Calculated properties

Crystal	Space group	Method	Remark	Energy of formation [eV/atom]
ScNbO4	P-4m2	MS2	doubtful: it includes the strain energy of another functional's geometry	-3.1
SnSi3O8	Immm	PBE+D3	doubtful: it includes the strain energy of another functional's geometry	-2.2
titanium tungsten silicide Ti3WSi4	Pm	PBE	doubtful: it includes the strain energy of another functional's geometry	-0.6
indium copper oxide InCu3O2	Cmme	LDA	doubtful: it includes the strain energy of another functional's geometry	-0.5
zirconium tantalum aluminum carbide Zr3Ta3Al2C4	P3m1	r2SCAN	-	-0.8
SnPI	P3m1	PBE+D3(BJ)	-	-0.2
rubidium rhodium gold carbide Rb4RhAuC4	P-3m1	MACE-MPA-0 (machine-learned potential)	-	0.0
silver iron hydride AgFeH4	Cmmm	rev-vdW-DF2	-	0.3
TaNb3N4	Pmm2	PBE	doubtful: it includes the strain energy of another functional's geometry	-1.2
intermetallic CoV2	Fm-3m	PBEsol	-	0.4
CrCdSTe	P3m1	PBE	doubtful: it includes the strain energy of another functional's geometry	-0.3
TiSiN2O	Cc	PBEsol	-	-1.7